First-principles data

ordered Sn<sub>0.2</sub>Si<sub>0.8</sub>C (#160), H<sub>i</sub>[0], cell size N<sub>atoms</sub> = 30 by PBE (remark: doubtful) -> total spin magnetic moment of the cell 0.491 μ_B, highest spin moment of any atom 0.033 μ_B
ordered In<sub>0.5</sub>GaAl<sub>0.5</sub>O<sub>3</sub> (#8), V<sub>O</sub>[0] (next to 1 Al, 2 Ga and 1 In), cell size N<sub>atoms</sub> = 30 by HSE06@PBE -> calculated largest gap near E<sub>F</sub> 2.818 eV, calculated energy gap between occupied and unoccupied states 2.818 eV
rock-salt MgSe (Fm-3m) by LAK (remark: doubtful: it includes the strain energy of another functional's geometry) -> E<sub>f</sub> -1.32 eV per atom; vs experiment: formation enthalpy = -272 kJ/mol, or -1.41 eV/atom (NaCl type (B1), 298 K)
ordered ZnS<sub>0.5</sub>Se<sub>0.5</sub> (#156), V<sub>S</sub>[0] (site 1 of 3), cell size N<sub>atoms</sub> = 48 by PBEsol -> average displacement of first-nearest-neighbor atoms away from the defect site -0.196 Å, maximum host-atom displacement 0.677 Å
VNbC<sub>2</sub>(110) surface (#123), film thickness 4.4 Å by PBEsol -> work function φ 3.72 eV
rock-salt GaAs by PBE -> bulk modulus 71 GPa; vs experiment: GaAs (F-43m): bulk modulus = 74.66 GPa (298 K, isothermal)
BaNi<sub>2</sub>P<sub>2</sub>(101) surface (#139), film thickness 11.3 Å by SevenNet-0 (machine-learned potential) -> surface energy γ 0.52 J/m²
K<sub>2</sub>SeBr<sub>3</sub>Cl<sub>3</sub> (#166) by PBE+D3(BJ) (remark: doubtful) -> reciprocal of the direction-averaged inverse hole effective mass 1.337 m0